{"formula": "ZrTi₂C₃", "sg": "Immm, orthorhombic", "case": "+2.4% shear deformation between [100] and [001]", "xc": "r2SCAN meta-GGA", "mean nearest-neighbour distance [angstrom]": 2.174, "shortest Ti–neighbor distance in the first coordination shell [angstrom]": 2.148, "distance from Ti to its farthest first-shell neighbor [angstrom]": 2.266}
{"formula": "NaFeSb2O6", "sg": "R3", "case": "on the lattice of NaFeBi2O6", "xc": "HSE06 hybrid DFT", "mean nearest-neighbour distance [angstrom]": 2.041, "mean distance between the antimony site and the 6 closest atoms [angstrom]": 2.209}
{"formula": "IrAg₂Ni", "sg": "I4/mmm, tetragonal", "case": "in the IrCo₂Ni lattice", "xc": "r2SCAN meta-GGA", "mean nearest-neighbour distance [angstrom]": 2.505, "mean distance between the silver site and the 12 closest atoms [angstrom]": 2.511}
{"formula": "YCo₃", "sg": "R3̄m, rhombohedral", "case": "uniaxially strained by +2.4% along [0001], zero transverse strain", "xc": "DFT (PBEsol)", "mean nearest-neighbour distance [angstrom]": 2.536, "shortest Co–neighbor distance in the first coordination shell [angstrom]": 2.421, "distance from Co to its farthest first-shell neighbor [angstrom]": 2.547}
{"formula": "In₅AlP₃Sb₃", "sg": "Amm2, orthorhombic", "case": "uniaxially strained by +2.4% along [010], zero transverse strain", "xc": "r2SCAN meta-GGA", "mean nearest-neighbour distance [angstrom]": 2.718, "shortest P–neighbor distance in the first coordination shell [angstrom]": 2.567, "distance from P to its farthest first-shell neighbor [angstrom]": 2.986}
{"formula": "C₁₂H₄N₂Se₂", "sg": "P1̄, triclinic", "case": "in the C₁₂H₄N₂S₂ lattice", "xc": "r²SCAN+D3(BJ)", "mean nearest-neighbour distance [angstrom]": 1.262, "mean distance between the selenium site and the 2 closest atoms [angstrom]": 1.847}
{"formula": "MnTiVSe₄", "sg": "Cm, monoclinic", "case": "moments alternating up-down-up-down", "xc": "DFT (PBEsol)", "mean nearest-neighbour distance [angstrom]": 2.492}
{"formula": "AgNiI₄", "sg": "C2, monoclinic", "case": "+1.5% shear deformation between [010] and [100]", "xc": "DFT (PBEsol)", "mean nearest-neighbour distance [angstrom]": 2.511, "shortest Ni–neighbor distance in the first coordination shell [angstrom]": 2.461, "distance from Ni to its farthest first-shell neighbor [angstrom]": 2.472}
{"formula": "CrRh₂Te₄", "sg": "C2/m, monoclinic", "case": "-3% (100) biaxial strain, out-of-plane dimension fixed", "xc": "DFT (PBEsol)", "mean nearest-neighbour distance [angstrom]": 2.604, "shortest Rh–neighbor distance in the first coordination shell [angstrom]": 2.585, "distance from Rh to its farthest first-shell neighbor [angstrom]": 2.806}
{"formula": "Mg₆Rh₂Pt", "sg": "P3̄m1, trigonal", "case": "+2% (0001) biaxial strain, out-of-plane dimension fixed", "xc": "r2SCAN meta-GGA", "mean nearest-neighbour distance [angstrom]": 2.671, "shortest Pt–neighbor distance in the first coordination shell [angstrom]": 2.545, "distance from Pt to its farthest first-shell neighbor [angstrom]": 2.762}
{"formula": "Fe₄Ni₃", "sg": "I4/mmm, tetragonal", "case": "uniaxially strained by -3.6% along [001], zero transverse strain", "xc": "r2SCAN meta-GGA", "mean nearest-neighbour distance [angstrom]": 2.450, "shortest Ni–neighbor distance in the first coordination shell [angstrom]": 2.429, "distance from Ni to its farthest first-shell neighbor [angstrom]": 2.491}
{"formula": "HfPtS₄", "sg": "P1̄, triclinic", "case": "in the HfPtSe₄ lattice", "xc": "r²SCAN+D3(BJ)", "mean nearest-neighbour distance [angstrom]": 2.444, "mean distance between the sulfur site and the 3 closest atoms [angstrom]": 2.501}
{"formula": "Mg₂LaSmCu₄", "sg": "P6̄m2, hexagonal", "case": "uniaxially strained by +1% along [0001], zero transverse strain", "xc": "DFT (PBEsol)", "mean nearest-neighbour distance [angstrom]": 2.763, "shortest Sm–neighbor distance in the first coordination shell [angstrom]": 2.842, "distance from Sm to its farthest first-shell neighbor [angstrom]": 3.377}
{"formula": "Hf₅Ga₂B₃", "sg": "R3̄m, rhombohedral", "case": "in the Hf₅Ga₂C₃ lattice", "xc": "r2SCAN meta-GGA", "mean nearest-neighbour distance [angstrom]": 2.412, "mean distance between the boron site and the 6 closest atoms [angstrom]": 2.318}
{"formula": "Y₂Cr₂C₃", "sg": "C2/m, monoclinic", "case": "+2% (001) biaxial strain, out-of-plane dimension fixed", "xc": "r2SCAN meta-GGA", "mean nearest-neighbour distance [angstrom]": 2.094, "shortest C–neighbor distance in the first coordination shell [angstrom]": 1.912, "distance from C to its farthest first-shell neighbor [angstrom]": 1.976}
{"formula": "WCu₈", "sg": "I4/mmm, tetragonal", "case": "in the WNi₈ lattice", "xc": "r2SCAN meta-GGA", "mean nearest-neighbour distance [angstrom]": 2.446, "mean distance between the copper site and the 12 closest atoms [angstrom]": 2.488}